B3LYP-D4/C-PCM gives the second intermediate in the aqueous cleavage of the Si-O bond of SiF3-OSi(OH)3 (a cluster model of SiO2) by F⁻ (6 further explicit waters, etchant at 1 mol/L, associative path; at this point: adduct) a Si-O bond distance (bond to the leaving group) of 1.749 Å.

B3LYP-D4/C-PCM predicts that the second transition state in the aqueous cleavage of the Si-O bond of Si(OH)2F-OSiH3 (a cluster model of SiO2) by F⁻ (2 further explicit waters, etchant at 1 mol/L, associative path; at this point: Si-O breaks) has a Si-O bond distance (bond to the leaving group) of 2.539 Å and a magnitude of the imaginary frequency ν‡ of 130 cm-1.

ωB97X-D3(BJ) gives the product complex of the gas-phase ligand exchange Rh(C2H4)2(acac) + Si2H6 → RhH(C2H4)2 + CH3C(O)CHC(CH3)OSiH2SiH3 (singlet; acac: acetylacetonate) a r_Si–O (bond formed during the reaction) of 1.76 Å and a Si-O MBO (bond formed on reaction) of 1.60.

B3LYP-D4/C-PCM gives the second transition state in the aqueous cleavage of the Si-O bond of Si(NH2)3-OSiH3 (a cluster model of silicon oxynitride) by H2PO4⁻ (3 further explicit waters, etchant at 1 mol/L, associative path; at this point: H transfer) a Si-O bond distance (bond to the leaving group) of 1.665 Å and a magnitude of the imaginary frequency ν‡ of 965 cm-1.

B3LYP-D4/C-PCM predicts that the first reaction intermediate in the aqueous-phase scission of the Si–O linkage of SiF₃–OSiH₃ (modelling SiO₂) by F⁻ (1 further explicit water, etchant at 1 mol/L, associative path; at this point: adduct) has a Si-O bond distance (bond to the leaving group) of 1.656 Å.

B3LYP-D4/C-PCM gives the first transition state in the aqueous cleavage of the Si-O bond of SiF3-OSiH3 (a cluster model of SiO2) by H3PO4 (6 further explicit waters, etchant at 1 mol/L, associative path; at this point: Si-O forms) a Si-O bond distance (bond to the leaving group) of 1.590 Å, a magnitude of the imaginary frequency ν‡ of 90 cm-1, a forming Si–O bond distance of 2.297 Å and an angle between the incoming and leaving groups at the reaction center of 85 deg.

B3LYP-D4/C-PCM gives the third intermediate in the aqueous cleavage of the Si-O bond of Si(OH)3-OSi(CH3)3 (a cluster model of a silylated oxide or low-k film) by H3PO4 (3 further explicit waters, etchant at 1 mol/L, associative path; at this point: adduct) a Si-O bond distance (bond to the leaving group) of 1.847 Å.

B3LYP-D4/C-PCM gives the first transition state in the aqueous cleavage of the Si-O bond of Si(C2H5)(CH3)2-OSiH3 (a cluster model of a silylated oxide or low-k film) by OH⁻ (3 further explicit waters, etchant at 1 mol/L, associative path; at this point: Si-O forms) a Si-O bond distance (bond to the leaving group) of 1.756 Å, a magnitude of the imaginary frequency ν‡ of 110 cm-1, a forming Si–O bond distance of 2.388 Å and an angle between the incoming and leaving groups at the reaction center of 178 deg.

B3LYP-D4/C-PCM gives the intermediate for Si-O bond breaking in Si(OH)₃-OSi(OH)₃, a molecular cluster model of SiO₂, under acid hydrolysis by H₃O⁺ in water (6 further explicit waters, etchant at 1 mol/L, associative path; at this point: adduct) a Si-O bond distance (bond to the leaving group) of 1.650 Å.

B3LYP-D4/C-PCM predicts that the second intermediate in the aqueous cleavage of the Si-O bond of Si(OH)3-OC2H5 (a cluster model of deposited SiO2) by water (helped by H3PO4) (3 further explicit waters, etchant at 1 mol/L, associative path; at this point: adduct) has a Si-O bond distance (bond to the leaving group) of 2.053 Å.

B3LYP-D4/C-PCM predicts that the first transition state in the aqueous cleavage of the Si-O bond of Si(CH3)(OH)2-OSi(OH)3 (a cluster model of a low-k organosilicate) by water (helped by NH3) (3 further explicit waters, etchant at 1 mol/L, associative path; at this point: Si-O forms) has a Si-O bond distance (bond to the leaving group) of 1.649 Å, a magnitude of the imaginary frequency ν‡ of 183 cm-1, a forming Si–O bond distance of 2.308 Å and an angle between the incoming and leaving groups at the reaction center of 81 deg.

B3LYP-D4/C-PCM predicts that the first intermediate for Si-O bond breaking with aqueous HF₂⁻ as the etching species (SiO₂ represented by the SiF₃-OSi(OH)₃ cluster) (2 further explicit waters, etchant at 1 mol/L, associative path; at this point: adduct) has a Si-O bond distance (bond to the leaving group) of 1.647 Å.

B3LYP-D4/C-PCM gives the fourth transition state in the aqueous cleavage of the Si-O bond of Si(OH)3-OSi(OSiH3)3 (a cluster model of SiO2) by water (3 further explicit waters, in pure water, associative path; at this point: Si-O breaks) a Si-O bond distance (bond to the leaving group) of 2.265 Å and a magnitude of the imaginary frequency ν‡ of 131 cm-1.

B3LYP-D4/C-PCM predicts that the fourth transition state in the aqueous cleavage of the Si-O bond of SiF3-OTi(OH)3 (a cluster model of a silicate of Ti) by water (helped by H3PO4) (3 further explicit waters, etchant at 1 mol/L, associative path; at this point: Si-O breaks and H transfer) has a Si-O bond distance (bond to the leaving group) of 2.363 Å and a magnitude of the imaginary frequency ν‡ of 97 cm-1.

B3LYP-D4/C-PCM gives the second transition state in the aqueous cleavage of the Si-O bond of Si(OH)2F-OH by water (helped by H3PO4) (3 further explicit waters, etchant at 1 mol/L, associative path; at this point: 2 H transfers) a Si-O bond distance (bond to the leaving group) of 1.697 Å and a magnitude of the imaginary frequency ν‡ of 385 cm-1.

B3LYP-D4/C-PCM gives Int2 (Si(OSiH₃)(OH)₂-OSiH₃ + H₃PO₄, Si–O cleavage, SiO₂ cluster model, aq.) (1 further explicit water, etchant at 1 mol/L, associative path; at this point: adduct) a Si-O bond distance (bond to the leaving group) of 1.905 Å.

B3LYP-D4/C-PCM gives the first saddle point for aqueous HF₂⁻ etching of the Si-O bond of Si(CH₃)(OH)₂-OSiH₃, modelling a low-k organosilicate (2 further explicit waters, etchant at 1 mol/L, associative path; at this point: Si-F forms) a Si-O bond distance (bond to the leaving group) of 1.695 Å, a magnitude of the imaginary frequency ν‡ of 133 cm-1, a forming Si–F bond distance of 2.151 Å and an angle between the incoming and leaving groups at the reaction center of 174 deg.